* RbBeF₃ (P2₁2₁2₁), (001) slab, film thickness 6.3 Å: DFT-r2SCAN specific surface energy 0.2 J/m²